r²SCAN predicts that sodium strontium iridium hydride (NaSrIrH6) (F-43m) has a net magnetic moment μ of 0.00 μB per atom.
r²SCAN gives Cs2Nb3Sn5Br (R-3m) a net magnetic moment μ of 0.00 μB per atom.
r²SCAN predicts that Ca3(BO3)As (R-3c) has a net magnetic moment μ of 0.00 μB per atom.
HSE06 predicts that Cs2Li2TiO4 (P-1) has a net magnetic moment μ of 0.00 μB per atom.
r²SCAN gives RbTlBi2S4 (P2/m) a net magnetic moment μ of 0.00 μB per atom.
r²SCAN predicts that Li3PS4 (Pna21) has a net magnetic moment μ of 0.00 μB per atom.
r²SCAN predicts that Y2(CO3)2(SO4) (C2/c) has a net magnetic moment μ of 0.00 μB per atom.
r²SCAN gives InTaN2 (I-42d) a net magnetic moment μ of 0.00 μB per atom.
r²SCAN predicts that LiTm2PS2 (R3m) (remark: 4f moments left out) has a net magnetic moment μ of 0.00 μB per atom.
r²SCAN gives rubidium strontium rhodium arsenide (RbSrRh4As4) (Cmmm) a net magnetic moment μ of 0.00 μB per atom.
r2SCAN+rVV10 gives Rb2(N3)Br (P4/mbm) a net magnetic moment μ of 0.00 μB per atom.
r²SCAN gives intermetallic AuSn2 (I4/mcm) a net magnetic moment μ of 0.00 μB per atom.